Relaxed structures from a DFT study of interstitial Li at the In core of the perfect 60° dislocation in InP (F-43m)

They can include metastable forms and reference structures, such as a clean host or a free molecule. Learned potentials proposed many of the starting structures, and made any amorphous part.

The defect in the dipole's cell (In288LiP288, net moment 1 μB), relaxed in r2SCAN:
577
Lattice="19.6787 -20.5315 -0.9592 23.5939 20.5315 0.4259 0 0 16.707" pbc="T T T"
P 25.711 -0.481 -0.325
Li 30.886 0.824 -0.344
P 23.928 -3.843 -0.059
In 19.044 -2.972 -0.066
In 26.341 -2.994 -0.053
P 16.704 -3.879 0.039
P 21.707 -7.252 0.124
P 29.084 -7.177 0.136
In 24.113 -6.404 0.092
P 31.558 -3.552 0.086
P 21.513 -17.526 0.207
In 23.971 -16.651 0.201
P 24.134 -14.083 0.222
In 26.58 -13.249 0.228
P 26.639 -10.661 0.191
In 21.773 -9.812 0.199
In 29.073 -9.793 0.216
In 16.9 -6.418 0.206
In 31.508 -6.209 0.188
P 11.416 -0.626 0.237
In 16.794 -16.678 0.262
P 16.941 -14.123 0.334
In 19.338 -13.237 0.26
P 19.374 -10.681 0.26
In 14.614 -9.85 0.395
P 14.544 -7.32 0.407
In 34.17 -2.869 0.402
P 12.235 -10.721 0.532
In 12.058 -3.079 0.454
In 9.822 -6.61 0.641
P 42.147 -0.466 0.576
P 34.846 -0.351 0.61
In 37.381 0.453 0.585
P 7.407 -7.325 0.767
P 9.798 -4.123 0.8
P 37.981 2.961 0.758
In 5.352 -2.928 0.93
In 33.442 4.03 0.899
In 35.846 7.293 0.881
P 33.431 6.541 0.995
P 6.037 -0.443 1.139
In 1.322 0.472 1.101
P 31.119 3.049 1.094
In 31.013 10.692 1.108
In 8.569 0.391 1.163
P 9.209 2.905 1.192
In 28.645 7.378 1.19
P 28.611 9.896 1.217
In 11.79 3.613 1.278
P 11.769 6.262 1.255
P 26.297 6.446 1.318
In 14.182 7.218 1.32
P 14.202 9.835 1.255
P 21.48 9.818 1.343
In 16.639 10.679 1.322
In 23.878 10.699 1.311
P 16.722 13.263 1.319
P 23.946 13.255 1.345
In 26.34 14.156 1.301
P 16.849 2.96 1.445
In 26.411 3.906 1.388
P 19.108 6.394 1.384
In 21.511 7.257 1.375
In 19.168 14.097 1.362
P 19.397 16.659 1.424
P 26.539 16.705 1.393
In 21.855 17.548 1.432
P 14.915 -0.553 1.467
P 24.083 2.969 1.482
In 19.255 3.829 1.478
In 17.254 0.408 1.635
P 22.141 -0.462 1.73
P 29.41 -0.346 1.714
In 24.494 0.439 1.731
P 20.275 -3.846 2.043
In 22.656 -2.987 2.004
P 27.685 -3.779 2.073
In 15.495 -3.002 2.109
In 30.125 -2.862 2.121
P 25.375 -7.231 2.192
In 20.482 -6.397 2.206
In 27.799 -6.364 2.209
P 17.926 -17.564 2.341
In 20.348 -16.654 2.299
P 20.518 -14.095 2.342
In 22.936 -13.225 2.311
P 22.989 -10.658 2.289
P 30.273 -10.714 2.316
In 25.411 -9.808 2.272
P 18.104 -7.272 2.295
P 32.724 -7.149 2.299
In 15.802 -13.227 2.434
In 18.185 -9.818 2.352
In 35.198 -6.377 2.441
P 15.802 -10.691 2.473
In 13.356 -6.479 2.509
P 13.216 -3.958 2.519
P 35.388 -3.796 2.48
In 11.045 -9.91 2.637
In 37.907 -2.983 2.554
P 38.542 -0.471 2.645
In 31.408 0.933 2.619
P 11.01 -7.402 2.71
In 41.004 0.439 2.651
In 6.281 -6.437 2.874
In 8.769 -3.17 2.917
In 34.185 0.71 2.856
In 36.96 3.935 2.867
P 6.368 -3.903 3
P 34.557 3.199 3
P 37.008 6.458 2.961
In 32.262 7.368 3.099
P 2.449 -0.423 3.184
In 4.917 0.47 3.221
P 5.476 3.001 3.247
In 29.903 4.05 3.153
P 29.868 6.552 3.246
P 32.215 9.88 3.175
P 9.519 -0.729 3.282
In 7.986 3.804 3.276
P 8.1 6.39 3.28
In 10.565 7.195 3.33
In 27.44 10.731 3.323
In 12.999 10.756 3.328
In 13.551 0.261 3.43
P 13.132 2.845 3.389
P 15.444 6.376 3.425
In 25.102 7.294 3.412
P 17.855 9.815 3.416
P 25.06 9.841 3.396
In 20.275 10.671 3.431
P 20.358 13.236 3.448
P 27.476 13.268 3.378
In 22.774 14.118 3.441
P 27.634 3.014 3.458
In 15.546 3.788 3.502
P 22.726 6.403 3.469
In 17.867 7.239 3.463
P 23.004 16.674 3.514
In 25.425 17.596 3.49
P 20.505 2.971 3.588
In 22.882 3.849 3.564
P 18.533 -0.454 3.767
P 25.746 -0.473 3.836
In 20.904 0.429 3.787
In 28.055 0.496 3.764
P 23.928 -3.843 4.118
In 19.045 -2.971 4.111
In 26.339 -2.991 4.128
P 16.705 -3.878 4.216
P 21.707 -7.251 4.301
P 29.088 -7.178 4.314
In 24.112 -6.404 4.269
P 31.578 -3.553 4.269
P 21.511 -17.526 4.381
In 16.808 -16.672 4.444
In 23.97 -16.651 4.376
P 24.134 -14.083 4.398
In 19.342 -13.234 4.437
In 26.58 -13.25 4.404
P 19.375 -10.679 4.436
P 26.639 -10.662 4.368
In 21.774 -9.811 4.376
In 29.074 -9.794 4.392
In 16.901 -6.416 4.384
In 31.516 -6.214 4.367
P 11.415 -0.629 4.414
P 16.947 -14.119 4.511
In 14.616 -9.846 4.574
P 14.545 -7.317 4.585
In 12.056 -3.083 4.629
In 34.214 -2.9 4.572
P 12.237 -10.712 4.711
P 42.136 -0.457 4.734
In 9.821 -6.615 4.817
In 37.543 0.436 4.787
P 7.406 -7.334 4.942
P 35.095 -0.446 4.869
P 38.003 2.966 4.945
P 9.797 -4.127 4.976
In 5.351 -2.927 5.106
In 33.426 4.064 5.122
In 35.849 7.304 5.067
P 31.068 3.167 5.249
P 33.431 6.569 5.18
P 6.038 -0.442 5.315
In 8.569 0.391 5.339
In 1.317 0.473 5.269
In 31.013 10.68 5.282
P 9.209 2.906 5.369
P 11.768 6.262 5.431
In 28.667 7.329 5.367
P 14.202 9.834 5.432
P 28.619 9.859 5.389
In 11.79 3.614 5.454
P 26.309 6.423 5.489
In 14.182 7.217 5.497
P 21.478 9.818 5.52
In 16.639 10.679 5.497
In 23.875 10.7 5.49
P 16.719 13.263 5.493
P 23.944 13.256 5.522
In 19.166 14.1 5.537
In 26.338 14.161 5.474
P 14.915 -0.552 5.644
P 16.848 2.96 5.623
In 26.452 3.88 5.555
P 19.107 6.394 5.561
In 21.509 7.257 5.553
P 19.397 16.663 5.598
P 26.538 16.709 5.568
In 21.856 17.554 5.608
P 24.109 2.964 5.656
In 19.254 3.829 5.657
In 17.254 0.409 5.812
P 22.163 -0.456 5.904
P 29.312 -0.417 5.897
In 24.529 0.433 5.905
In 31.465 0.801 6.125
P 20.277 -3.844 6.219
In 22.658 -2.984 6.182
P 27.674 -3.8 6.251
In 15.495 -3.001 6.286
In 30.115 -2.89 6.295
In 25.409 -9.813 6.45
P 25.369 -7.239 6.369
In 20.483 -6.395 6.383
In 27.792 -6.377 6.387
P 17.939 -17.56 6.522
In 20.357 -16.651 6.478
P 20.521 -14.094 6.52
In 22.938 -13.226 6.488
P 22.987 -10.66 6.466
P 30.272 -10.717 6.494
In 18.184 -9.818 6.529
P 18.105 -7.271 6.472
P 32.723 -7.155 6.48
In 15.8 -13.231 6.611
P 15.802 -10.693 6.649
In 35.198 -6.393 6.623
In 13.356 -6.477 6.687
P 13.216 -3.957 6.697
P 35.393 -3.817 6.67
In 37.911 -2.995 6.736
In 11.044 -9.908 6.817
In 41.057 0.439 6.847
P 11.009 -7.401 6.888
P 38.621 -0.498 6.861
In 6.281 -6.437 7.046
In 34.084 0.676 6.951
In 36.936 3.924 7.044
In 8.769 -3.17 7.093
P 37.007 6.45 7.139
P 6.367 -3.902 7.175
P 34.542 3.163 7.184
In 32.252 7.372 7.29
P 2.444 -0.421 7.357
In 4.914 0.47 7.396
P 5.475 3 7.423
In 29.931 3.999 7.413
P 29.873 6.519 7.441
P 32.213 9.884 7.356
P 9.518 -0.728 7.459
In 7.985 3.803 7.452
P 8.1 6.389 7.457
In 10.564 7.193 7.507
In 27.44 10.732 7.48
In 12.998 10.751 7.506
P 27.476 13.269 7.546
In 13.55 0.263 7.606
P 13.131 2.846 7.566
P 27.642 2.999 7.649
P 15.444 6.377 7.603
P 22.729 6.4 7.641
In 17.866 7.24 7.64
In 25.109 7.282 7.581
P 17.854 9.817 7.593
P 25.063 9.833 7.567
In 20.274 10.673 7.608
P 20.356 13.239 7.624
In 22.773 14.121 7.617
In 15.546 3.789 7.679
In 22.895 3.845 7.733
P 23.004 16.678 7.689
In 25.426 17.597 7.668
P 20.514 2.973 7.761
P 18.538 -0.452 7.941
P 25.768 -0.466 8.023
In 20.911 0.429 7.956
In 28.097 0.49 7.977
P 23.928 -3.843 8.294
In 19.046 -2.969 8.287
In 26.339 -2.986 8.305
In 24.112 -6.403 8.446
P 16.706 -3.876 8.393
P 31.568 -3.564 8.446
P 26.638 -10.664 8.545
P 21.707 -7.251 8.477
P 29.085 -7.184 8.493
In 31.511 -6.218 8.546
P 21.518 -17.525 8.561
In 16.805 -16.674 8.619
In 23.974 -16.651 8.555
P 24.135 -14.083 8.576
In 26.581 -13.251 8.582
In 19.342 -13.235 8.614
P 19.375 -10.679 8.613
In 21.774 -9.811 8.553
In 29.073 -9.797 8.57
In 16.902 -6.414 8.56
P 11.414 -0.626 8.591
P 16.947 -14.12 8.688
In 34.197 -2.905 8.748
In 14.618 -9.845 8.75
P 14.547 -7.316 8.761
In 12.057 -3.079 8.806
P 12.239 -10.712 8.888
P 42.164 -0.466 8.931
In 37.525 0.438 8.942
In 9.822 -6.61 8.994
P 35.062 -0.443 8.971
P 7.406 -7.324 9.117
P 37.998 2.965 9.117
P 9.798 -4.122 9.153
In 35.849 7.303 9.244
In 5.351 -2.928 9.283
In 33.427 4.055 9.304
P 33.434 6.564 9.36
P 6.032 -0.441 9.492
In 8.565 0.391 9.515
In 1.334 0.473 9.456
P 9.207 2.905 9.546
P 31.091 3.144 9.509
In 28.65 7.366 9.52
In 31.011 10.693 9.458
In 11.788 3.613 9.631
P 11.767 6.262 9.609
P 14.2 9.835 9.612
P 28.612 9.888 9.555
In 26.34 14.155 9.65
In 26.456 3.873 9.737
P 19.11 6.396 9.737
P 26.308 6.421 9.662
In 14.181 7.218 9.675
In 21.514 7.257 9.727
P 21.481 9.819 9.695
In 16.638 10.675 9.677
In 23.879 10.7 9.661
P 16.721 13.257 9.676
P 23.944 13.257 9.697
In 19.167 14.095 9.717
P 26.538 16.705 9.745
P 14.917 -0.55 9.819
P 16.851 2.962 9.798
P 24.108 2.965 9.833
In 19.258 3.831 9.829
P 19.401 16.656 9.781
In 21.859 17.551 9.787
In 17.257 0.41 9.985
P 22.158 -0.457 10.079
P 29.321 -0.416 10.112
In 24.523 0.432 10.071
P 20.276 -3.845 10.396
P 27.672 -3.8 10.427
In 22.657 -2.984 10.357
P 25.368 -7.24 10.546
In 15.497 -2.999 10.462
In 30.113 -2.882 10.475
In 31.456 0.805 10.499
P 22.986 -10.661 10.643
In 25.408 -9.813 10.626
P 18.105 -7.271 10.648
In 20.483 -6.396 10.56
In 27.789 -6.375 10.563
P 17.937 -17.562 10.697
In 20.355 -16.653 10.654
P 20.52 -14.095 10.697
In 22.937 -13.226 10.665
P 30.272 -10.715 10.672
In 18.185 -9.818 10.706
P 32.721 -7.149 10.662
In 15.801 -13.232 10.787
P 15.803 -10.693 10.826
In 35.196 -6.388 10.801
P 35.391 -3.812 10.843
In 13.359 -6.473 10.863
P 13.218 -3.953 10.873
In 37.908 -2.988 10.911
In 11.048 -9.9 10.991
P 38.601 -0.489 11.028
In 41.041 0.438 11.019
P 11.012 -7.393 11.064
In 34.177 0.658 11.103
In 6.281 -6.436 11.225
In 36.94 3.919 11.224
In 8.769 -3.169 11.27
P 37.009 6.447 11.314
P 6.368 -3.901 11.352
P 34.546 3.161 11.368
P 2.445 -0.423 11.547
In 32.248 7.39 11.456
P 32.217 9.901 11.53
P 9.519 -0.727 11.635
In 4.915 0.469 11.579
P 5.475 3 11.603
In 7.985 3.803 11.63
In 29.919 4.106 11.565
P 8.1 6.389 11.635
P 29.848 6.607 11.605
P 13.132 2.847 11.741
In 10.564 7.194 11.685
P 25.064 9.838 11.743
In 27.444 10.727 11.665
In 12.997 10.756 11.686
P 27.477 13.266 11.726
In 13.552 0.263 11.782
P 27.661 3.01 11.827
P 15.445 6.377 11.779
P 22.732 6.402 11.817
In 17.868 7.24 11.816
In 25.111 7.289 11.751
P 17.856 9.817 11.773
In 20.276 10.672 11.785
P 20.357 13.238 11.804
In 22.774 14.119 11.794
In 25.425 17.596 11.845
P 20.51 2.973 11.937
In 15.547 3.789 11.854
In 22.89 3.847 11.904
P 23.002 16.676 11.871
P 18.536 -0.452 12.117
In 20.907 0.43 12.129
P 25.742 -0.465 12.202
In 28.069 0.485 12.17
P 23.926 -3.843 12.47
In 19.047 -2.969 12.464
In 26.335 -2.982 12.477
In 24.111 -6.403 12.622
P 16.707 -3.875 12.57
P 31.571 -3.537 12.627
P 21.511 -17.528 12.739
In 23.97 -16.652 12.733
P 26.639 -10.662 12.722
In 21.773 -9.811 12.73
In 29.074 -9.792 12.747
P 21.706 -7.251 12.655
P 29.087 -7.176 12.668
In 16.905 -6.413 12.737
In 31.51 -6.197 12.726
In 16.807 -16.674 12.795
P 24.134 -14.084 12.753
In 19.341 -13.235 12.791
In 26.58 -13.25 12.759
P 19.374 -10.68 12.79
P 11.415 -0.625 12.765
P 16.947 -14.121 12.865
In 14.623 -9.839 12.926
P 14.549 -7.311 12.938
In 34.214 -2.874 12.92
In 12.057 -3.078 12.983
P 12.244 -10.7 13.063
P 42.132 -0.458 13.118
In 37.519 0.43 13.127
In 9.822 -6.61 13.171
P 35.079 -0.427 13.183
P 7.407 -7.325 13.296
P 9.798 -4.122 13.33
P 38.007 2.956 13.291
In 35.86 7.318 13.415
In 5.352 -2.927 13.46
In 33.438 4.1 13.479
P 33.441 6.602 13.528
In 1.314 0.471 13.637
In 31.539 0.798 13.551
In 31.013 10.691 13.637
P 6.038 -0.443 13.67
In 8.57 0.391 13.693
P 9.21 2.906 13.723
P 31.058 3.301 13.66
In 28.656 7.362 13.726
P 28.615 9.886 13.749
In 11.791 3.614 13.808
P 11.769 6.262 13.786
P 26.304 6.437 13.841
P 14.202 9.836 13.787
In 23.879 10.699 13.837
In 26.341 14.157 13.826
In 26.442 3.895 13.883
P 19.109 6.395 13.913
In 14.182 7.218 13.851
In 21.513 7.257 13.901
P 21.481 9.818 13.872
In 16.639 10.681 13.855
P 16.718 13.266 13.856
P 23.947 13.255 13.873
In 19.165 14.101 13.895
P 26.539 16.706 13.921
P 14.916 -0.552 13.996
P 16.849 2.961 13.974
P 24.102 2.972 14.009
In 19.254 3.83 14.004
P 19.392 16.664 13.962
In 21.851 17.554 13.966
In 17.255 0.409 14.162
In 24.5 0.438 14.241
P 22.144 -0.461 14.259
P 29.368 -0.323 14.335
In 22.656 -2.987 14.533
P 20.275 -3.846 14.573
P 27.681 -3.779 14.599
In 15.496 -3.001 14.639
In 30.109 -2.825 14.643
P 25.374 -7.232 14.722
In 20.482 -6.398 14.737
In 27.796 -6.36 14.737
In 20.351 -16.654 14.833
In 22.937 -13.225 14.841
P 22.989 -10.659 14.819
P 30.273 -10.714 14.848
In 25.41 -9.808 14.802
P 18.104 -7.274 14.826
P 32.723 -7.148 14.833
P 17.93 -17.565 14.877
P 20.519 -14.095 14.874
In 18.183 -9.821 14.883
In 15.794 -13.237 14.963
P 15.801 -10.698 15.002
In 13.358 -6.475 15.04
In 35.194 -6.373 14.981
P 35.375 -3.794 15.034
P 13.216 -3.955 15.05
In 37.894 -2.986 15.093
In 11.046 -9.904 15.169
P 11.011 -7.397 15.242
P 38.553 -0.481 15.24
In 41.008 0.438 15.216
In 33.842 0.662 15.187
In 6.282 -6.435 15.403
In 8.77 -3.169 15.447
In 36.923 3.908 15.384
P 6.369 -3.901 15.53
P 34.538 3.113 15.507
P 37.002 6.437 15.485
In 32.255 7.382 15.64
P 2.447 -0.425 15.717
P 32.215 9.893 15.711
P 9.521 -0.727 15.813
In 4.915 0.469 15.753
P 5.475 3 15.779
In 7.985 3.804 15.807
In 29.905 4.06 15.776
P 8.1 6.39 15.811
P 29.861 6.569 15.813
In 27.437 10.739 15.844
P 13.132 2.846 15.919
In 10.565 7.195 15.861
In 25.102 7.291 15.932
P 17.857 9.816 15.948
P 25.061 9.84 15.922
In 12.998 10.757 15.86
P 27.476 13.274 15.904
In 13.553 0.263 15.959
P 27.613 3.061 16.012
In 15.547 3.788 16.032
P 15.446 6.377 15.956
P 22.726 6.404 15.996
In 17.868 7.24 15.992
In 20.277 10.671 15.961
P 20.359 13.237 15.978
In 22.776 14.118 15.97
P 23.005 16.674 16.043
In 25.427 17.593 16.022
P 20.505 2.972 16.113
In 22.882 3.85 16.08
P 18.53 -0.455 16.295
In 20.899 0.429 16.311
In 27.973 0.55 16.312
